{"formula": "TiN", "sg": "Fm-3m", "case": "ordered alloy with P on 1 of 8 N sites, neutral Ti8N7P cell of symmetry Fm-3m", "xc": "r2SCAN", "average cell edge a reduced to the host unit cell [Å]": 4.341}